Computed values

[ωB97M-V//ωB97X-D3(BJ)] gas-phase ion-pair formation e⁻ + SeCl(OEt) → Se(OEt)⁺ + Cl⁻ + e⁻ (remark: not checked against measurements): thermochemical threshold Eth(0 K) = 7.61 eV